Simulation summary

r²SCAN+D3(BJ) gives a P$_{\mathrm{O}}$ center (site 3 of 6) in O$_3$V (C2/m, monoclinic) (8.33% P-doped) a mean dopant–nearest-neighbour distance of 1.521 Å and a volume change per atom of -12.58 %.

DFT-r2SCAN gives Br-site Te (6-fold site) in ordered Rb0.5Li0.5Br (P4/nmm) (1 of 16 replaced) (remark: doubtful: the cell's symmetry or starting geometry may have kept it from a lower structure) a mean dopant–nearest-neighbour distance of 2.732 Å.

DFT-r2SCAN predicts that a Mg$_{\mathrm{Tl}}$ center in CuPSe$_3$Tl (P2$_1$/c, monoclinic) (sublattice concentration 1/8) (remark: doubtful: a label or description may not fit the structure that was computed) has a mean dopant–nearest-neighbour distance of 2.595 Å.

DFT-PBEsol gives a S$_{\mathrm{Cl}}$ center (site 2 of 2) in Cl$_6$In$_2$RbY (R3, rhombohedral) (sublattice concentration 1/24) (remark: doubtful: a label or description may not fit the structure that was computed) a mean dopant–nearest-neighbour distance of 2.512 Å.